compound; case; functional; remark; principal ²⁹Si hyperfine value (smallest in size) [MHz]; principal ²⁹Si hyperfine value (middle in size) [MHz]; principal ²⁹Si hyperfine value (largest in size) [MHz]
4H-SiC; complex formed by a Cl dopant on a C site and a Ti dopant on a Si site (ClC–TiSi), 4H polytype, charge +1, spin 1, on the quasi-cubic site of C and the quasi-cubic site of Si, about Cs symmetry, nucleus: Si with 4 C at 1.88 to 1.90 Å, 5.68 Å from the atom with the most spin; HSE06; "the ground state is unsure; the isotropic part lacks core polarization"; -40.7; -40.8; -43.9
Si; complex formed by a substitutional S dopant and a H interstitial (S_Si–H_i), charge 0, spin 1/2, about C3v symmetry, nucleus: Si with 1 H at 1.52 Å and 3 Si at 2.33 Å, 4.53 Å from the atom with the most spin; HSE06; "the cell is far too small for this state; the isotropic part lacks core polarization"; -31.7; -31.7; -32.3